crystal; symmetry; theory; mean Bader charge (Na) [e]; mean Bader charge (Cu) [e]; mean Bader charge (Fe) [e]; mean Bader charge (F) [e]
monoclinic Na2CuFeF7; C2/c, #15; r²SCAN+U; 0.92; 1.46; 2.14; -0.78